Calculated properties

cubic SrTiO3 (Pm-3m) with Cl on 4.17% of the O sites (2.1×10²¹ cm⁻³), periodic array of neutral dopants, at the undoped r2SCAN lattice, site symmetry 4/mmm by DFT-r2SCAN (remark: not checked against measurements; forms that distort the whole host were lower) -> mean bond distance between the chlorine atom and its first neighbours 2.160 Å, Cl off-center displacement 0.00 Å, average first-shell distance around the replaced atom in the undoped lattice 1.953 Å
2H-WSe2 (P63/mmc) with Cl on 1% of the Se sites (3.2×10²⁰ cm⁻³), bulk layered crystal, periodic array of neutral dopants, at the undoped r2SCAN+rVV10 lattice, site symmetry 3m by r2SCAN+rVV10 (remark: not checked against measurements) -> mean bond distance between the chlorine atom and its first neighbours 2.494 Å, Cl off-center displacement 0.08 Å, average first-shell distance around the replaced atom in the undoped lattice 2.533 Å